Simulation summary

| formula | space group | method | result |
|---|---|---|---|
| RuBaKF₆ | I4̄, no. 82 | r²SCAN | B0 29 GPa |
| SiB₂CS₂ | R3m, no. 160 | HSE06 | theoretical E_gap 2.51 eV |
| Zn₂SrN₂ | P3̄m1, no. 164 | r²SCAN | G-modulus 83 GPa; Young modulus 203 GPa |
| CrFeAl | P3m1 | r²SCAN | mean atomic volume 12.8 Å^3/atom |